Computed values

[PBE0-D3(BJ)] gas-phase reaction SiH2(PH3) → SiH2 + PH3: length of the Si-P bond to the dissociating ligand before dissociation = 2.290 Å, total Wiberg-Mayer bond index to the leaving ligand = 0.89, relaxed bond force constant k_relaxed for the bond that dissociates = 126 N/m, QTAIM charge of the leaving ligand in the reactant = -0.03 e, electronic bond dissociation energy without fragment relaxation = 141 kJ mol⁻¹